DFT results

orthorhombic CdCsTe$_{3}$Y (space group Cmcm, orthorhombic) by r2SCAN+rVV10 => enthalpy of formation -1.31 eV atom⁻¹
orthorhombic In$_{2}$S$_{4}$Sr (space group Cccm, orthorhombic) by r2SCAN+rVV10 => enthalpy of formation -1.28 eV atom⁻¹